DFT results

Formula	Symmetry	Method	Magnetic moment [μB/atom]
monoclinic B1 Ca1 Cl5	Cm	r²SCAN+rVV10	0.00
Nb2N3	P-4m2	DFT-r2SCAN	0.00
orthorhombic Sb1 Te1 Th1	Immm	rev-vdW-DF2	0.00
K2Cd2GeAs	P4mm	DFT-r2SCAN	0.00